{"compound": "HfO2", "space_group": "Pca21", "system": "Al on Hf's site next to Ta on Hf's site, charge -1, spin 1/2, about C1 symmetry, nucleus: O with 1 Ta at 2.11 Å and 3 Hf at 2.12 to 2.26 Å, 2.11 Å from the atom with the most spin", "method": "r2SCAN on HSE06 geometries", "remark": "the electron may be partly the host's own", "net spin on the atom (in its Voronoi cell) [electrons]": 0.041}